Calculated properties

compound & symmetry & system & method & remark & result \\
\hline
Ru$_{6}$WMoGe$_{8}$ & R3 & - & SCAN & doubtful: it includes the strain energy of another functional's geometry & formation energy per atom -0.20 eV per atom \\
FrVTe2 & C2/c & (001) surface, 8.5 Å film & HSE06 hybrid DFT & - & calculated VBM–CBM gap 1.18 eV \\
D03 Fe3Ga & Fm-3m & Hg substituting for Ga, 12.5% Hg & v2-sregTM & doubtful: the average over energy may be far from the value at the Fermi level itself, and can even change the other way & density of states N(E) averaged over approximately E$_{F}$ ± 0.4 eV 0.900 states/eV per atom; spin polarization near E$_{F}$ -41.68 % \\
AlPt$_{2}$Mg(100) surface & I4/mmm & slab thickness = 6.1 Å & DFT-LDA & doubtful: it includes the strain energy of another functional's geometry & surface energy σ 1.77 J m-2 \\
PtIrGe$_{2}$Si$_{2}$ & C2/m & - & r2SCAN meta-GGA & - & volume per atom 16.6 Å³/atom \\
PtK$_{2}$(110) surface & Fm$\bar{3}$m & slab thickness = 10.6 Å & GW (G₀W₀@r2SCAN) & - & calculated lowest direct band-gap energy E$_{dir}$ 2.493 eV \\
GaCsBr$_{4}$ & Pnma & - & GW (G₀W₀@r2SCAN) & - & calculated VBM–CBM gap 6.37 eV \\
Cd$_{3}$Mg$_{2}$Se$_{3}$Te$_{2}$ & Cm & point defect $\mathrm{Cd_{Te}}$[0] (next to 1 Cd and 3 Mg), pure-element reservoirs, 30-atom supercell & HSE06 hybrid DFT & doubtful: it includes the strain energy of another functional's geometry & E$_{form}$ 4.33 eV \\
ZnTi$_{2}$N MAX phase & - & point defect $\mathrm{Hf_{Ti}}$, 1-in-16 replacement & HSE06 hybrid DFT & - & ΔE$_{sub}$ 0.43 eV \\
Zr$_{3}$C$_{2}$N(10$\bar{1}$0) surface & P$\bar{3}$m1 & slab thickness = 5.7 Å & r2SCAN+SOC & - & density of states N(E) averaged over approximately E$_{F}$ ± 0.2 eV 0.591 states/eV per atom \\
Lu$_{4}$Ca$_{3}$O$_{9}$ & R3 & - & DFT (PBEsol) & - & formation energy per atom -3.31 eV per atom \\
Sn$_{2}$YCa & P4/mmm & - & r2SCAN+SOC & - & formation energy per atom -0.71 eV per atom \\
Zr6GeSb2 & P31m & neutral Zr-on-Sb antisite, 27-atom cell, from the pure elements & HSE06 hybrid DFT & doubtful: it includes the strain energy of another functional's geometry & E$_{form}$ 4.30 eV \\
Zr3Hf3GeSi2 & P-62m & - & r2SCAN meta-GGA & - & formation energy per atom -0.77 eV per atom \\
CuNi$_{2}$(001) surface & C2/c & slab thickness = 4.0 Å & HSEsol & doubtful: it includes the strain energy of another functional's geometry & surface energy σ 1.52 J m-2 \\
B19 TiAu & Pmma & - & AM05 & - & magnetization M 0.29 μB per atom \\